First-principles data

Within r²SCAN, TiNbMoCo(010) surface [Imm2, no. 44] (slab thickness = 6.4 Å) is found to have a density of states within about 0.2 eV of the Fermi level of 1.269 states/eV per atom.

InGa3Al2N6 [P31m, no. 157] was studied in r²SCAN+rVV10, where its energy of formation equals -0.9 eV per atom.

Within N12, Ba3Mg2(110) surface [P4/mmm, no. 123] (slab thickness = 12.1 Å) is found to have a work function of 2.2 eV.

The (0001) surface of MnPt3 [P63/mmc] (4.5 Å film) was studied in GAM, where its work function equals 4.9 eV.